DFT results

crystal  case  method  remark  log10 of the reactive sticking probability at 300 °C, assuming no blocking by the layer
reaction Mo((CH3)3CN)2(N(CH3)2)2* → Mo(CH3C(CH2)(CH3)N)((CH3)3CN)(N(CH3)2)2* + H* on Mo(321) precovered with 3.0 N(CH3)2 per nm²  1.67 nm² cell  harmonic transition-state theory on optB88-vdW//rev-vdW-DF2  the same calculation in rev-vdW-DF2 missed its lab check on clean surfaces' barriers; any barrier to entering the layer is left out; may be too fast, as any rise to the separated fragments isn't counted  -11.4